Compound; Symmetry; Case; Method; Remark; Result
AgAl; -; (100) film, about 9 Å thick ({110} on the underlying cubic axes), with Sn for the outermost Al; DFT (PBEsol); -; calculated E_gap 0.00 eV
orthorhombic Sn₂PbMg₂Se₂Te₃; Immm; -; PET-MAD-S 1.6 (machine-learned potential); doubtful: the cell and its end members may not have kept one structure; enthalpy of mixing ΔH_mix from the Immm end members Pb₃Mg₂Se₂Te₃ and Sn₃Mg₂Se₂Te₃ 2.812 meV per atom
trigonal MgZn₃S₃Se; P3m1; -; r2SCAN meta-GGA; -; calculated E_gap 2.24 eV
MnFeGe; Pmmn; (010) surface, 5.7 Å film; DFT-LDA; doubtful: it includes the strain energy of another functional's geometry; specific surface energy 2.51 J/m^2
rhombohedral ZnHfN₂ (112̄0) surface; R3̄m; 13.2 Å film; HSE06 hybrid DFT; -; electron affinity 2.37 eV
MgSnO2; Fmm2; -; SCAN0; -; "calculated maximum gap around the Fermi energy 4.550 eV; calculated energy gap between occupied and unoccupied states 4.550 eV"
monoclinic ZrTiTe₂Se₂; P2/m; -; r2SCAN+D3(BJ); -; D(E) averaged from about 0.4 eV below to about 0.4 eV above EF 0.337 states/eV per atom
orthorhombic CdZnSSe; Pmn2₁; Cl on the Se site, 1 in 8; HSE06 hybrid DFT; doubtful: it includes the strain energy of another functional's geometry; substitutional energy 1.40 eV
monoclinic CaCuF₅; C2/c; -; N12; "not the ground state; doubtful: the moment doesn't fit the electron count, so bands are partly filled on this k-mesh"; largest atomic spin magnetic moment 0.682 μ_B
LaYNi2O5; Pm; -; r2SCAN+rVV10; -; cell volume per atom 12.2 Å^3/atom
hexagonal Hf₂As (101̄0) surface; P6̄2m; 18.7 Å film; r2SCAN meta-GGA; -; WF 3.97 eV
Tl2RuCl2Br4; C2/m; (001) surface, 11.7 Å film; HISS; -; net magnetization 0.22 μ_B/atom
monoclinic W₃Si₅C₈; Pm; N on the C site (site 6 of 8), 1 in 16; TM; doubtful: the cells may differ in a second way, such as a distortion that only some of them made, so their differences needn't come from the stated change; D(E) averaged from about 0.4 eV below to about 0.4 eV above EF 0.297 states/eV per atom
tetragonal RbBrF; I4/mmm; -; DFT-LDA; -; cell volume per atom 24.3 Å^3/atom
monoclinic Pd₄CuIn; C2/m; neutral vacancy on the Cu sublattice, 36-atom cell, from the pure elements; DFT (PBEsol); -; E_f 1.39 eV
tetragonal BaLaNiRuO₆ (100) surface; I4̄; 8.3 Å film; r2SCAN+rVV10; -; largest atomic spin magnetic moment 1.731 μ_B
hexagonal Mg₆CuGa₂; P6̄2m; neutral vacancy on the Mg sublattice (13-fold site), 27-atom cell; HSE06 hybrid DFT; -; D(E) averaged from about 0.4 eV below to about 0.4 eV above EF 0.304 states/eV per atom
Sc2PdAg; P4/mmm; -; r2SCAN meta-GGA; -; "D(E) averaged from about 0.2 eV below to about 0.2 eV above EF 0.753 states/eV per atom; average band velocity magnitude at EF 5.078 10⁵ m/s"
tetragonal Ba₂Cu₃Se₂O₂ (100) surface; I4/mmm; 4.0 Å film; DFT (PBEsol); -; "avg. NN distance rNN 2.271 angstrom; height difference between the highest and lowest nuclei in the film 6.666 angstrom; minimum interatomic distance 2.012 angstrom"
monoclinic TeAsI; P2₁/m; sheet, 3 layers; r2SCAN+D3(BJ); -; ionization energy 5.57 eV
cubic TiIrCuAl (110) surface; F4̄3m; 6.4 Å film; DFT (PBEsol); -; specific surface energy 1.97 J/m^2
orthorhombic FeCoSi; Pnma; Ga on the Si site, 25% Ga; r2SCAN meta-GGA; -; "D(E) averaged from about 0.4 eV below to about 0.4 eV above EF 0.651 states/eV per atom; spin polarisation in the vicinity of the Fermi level -45.93 %; total spin magnetic moment of the cell 12.8 μ_B; largest atomic spin magnetic moment 2.658 μ_B"
orthorhombic CsGaH₄; Pnma; neutral vacancy on the Ga sublattice, 48-atom cell, from the pure elements; r2SCAN+D4; doubtful: it includes the strain energy of another functional's geometry; E_f 2.18 eV
Ti2TaMo3; -; (110) film, about 9 Å thick; HSE06 hybrid DFT; -; D(E) averaged from about 0.2 eV below to about 0.2 eV above EF 0.717 states/eV per atom
rhombohedral ZrNb₃C₃ (112̄0) surface; R3m; 7.9 Å film; MACE-MPA-0 (machine-learned potential); -; specific surface energy 2.48 J/m^2
CdC4N2H4Cl2; C2/m; (100) surface, 5.8 Å film; DFT-LDA; -; ionization energy 6.24 eV
orthorhombic Ta₃Nb₄N₇; Amm2; O on the N site (site 1 of 7), 7.14% O; optB86b-vdW; -; D(E) averaged from about 0.4 eV below to about 0.4 eV above EF 0.143 states/eV per atom
tetragonal Ag₂HgI₄; -; neutral vacancy on the Hg sublattice, 35-atom cell, from the pure elements; DFT (PBEsol); -; E_f 1.84 eV
monoclinic Ag₂SnTe₃; Cc; As on the Te site (site 3 of 3), 1 in 18; DFT (PBEsol); -; substitutional energy 0.78 eV
rhombohedral Sr₄Te₃ (101̄1) surface; R3̄m; 11.9 Å film; PET-OMat-S (machine-learned potential); -; specific surface energy 0.54 J/m^2
trigonal HfZrTiSe₆; P312; -; HSE06+D3; -; "density 5.942 g/cc; avg. NN distance rNN 2.588 angstrom; unit cell dimension a 6.382 angstrom; lattice constant c 6.271 angstrom; mean nearest-neighbour (NN) distance of hafnium for a coordination number of 6 2.649 angstrom; mean nearest-neighbour (NN) distance of zirconium for a coordination number of 6 2.670 angstrom"
cubic K₂NaCrF₆ (110) surface; Fm3̄m; 5.8 Å film; MACE-MPA-0 (machine-learned potential); -; specific surface energy 0.51 J/m^2